formula, space group, case, experimental value, theory, remark, computed band gap [eV]
cubic TiNbMoCu, F-43m, -1% biaxial strain in the (001) plane, -, WC, -, 0.00
cubic InB3N4, P-43m, -, -, HSE06@PBE, -, 4.70
BiSbNb2O8, Cm, -, -, HISS, -, 3.79
GaAlB2N4, R3m, "+2% biaxial strain in the (0001) plane, other dimensions held", -, DFT (LDA), -, 2.81
Nb2O5, C2/m, -, Nb2O5 (U3O8 type): band gap 3.3 eV, hybrid DFT (HSE06), -, 4.00
orthorhombic BaAg2SiSe4, I222, -, "BaAg2SiSe4 (tetragonal, I-42m): band gap 1.83 eV", DFT (LDA), doubtful: the gap is so narrow that the bands may be crossed or inverted, 0.13
rhombohedral Al5N2P2Sb, R3m, +0.75% uniaxial strain along [11-20], -, HSE12s, -, 0.00
tetragonal HfGeO4 (hafnium germanate), P-42_1m, -, -, BLYP, -, 2.01
tetragonal TaNb2N3, P4/mmm, -, -, DFT (r2SCAN), -, 0.00
hexagonal TiPdSi, P-6m2, -, -, hybrid DFT (HSE06), -, 0.00
NaCrTiS4, Cm, at 2.5 GPa, -, HISS, -, 1.41
CdHfN2, R-3m, -, -, DFT (PBEsol), -, 0.53
rhombohedral Cd4BeTe5, R3m, -, -, DFT (PBEsol), -, 0.88
trigonal CaLa2Te3, P-3m1, +3.6% shear strain between [0001] and [1-100], -, HSE03, -, 0.00
TiGe3C4, P3m1, -, -, HISS, -, 1.61
cubic TiNbV4, F-43m, on the lattice of TiNbCr4, -, DFT (LDA), -, 0.00
hexagonal KAlSi, P6_3/mmc, -, -, rMGGAC, -, 0.91
rhombohedral ScGa2Al2N5, R3m, -1% biaxial strain in the (0001) plane, -, HSE12, -, 4.28
tetragonal InZnGaAl2, I4mm, -, -, DFT (LDA), -, 0.00
tetragonal Sr2ScAgO4, P4/mmm, -, -, hybrid DFT (HSE06), -, 3.23
rhombohedral Co (cobalt), R-3m, -, "Co (phase not stated): band gap 0 eV (a metal, no gap)", hybrid DFT (HSE06), -, 0.00
rhombohedral Y2SbSe, R-3m, on the lattice of Sc2SbSe, -, hybrid DFT (HSE06), -, 0.00
monoclinic BeSe2, C2/m, -, -, SCAN+rVV10, -, 0.00
tetragonal InBN2, P-4m2, +3% uniaxial strain along [001], -, DFT (r2SCAN), -, 0.87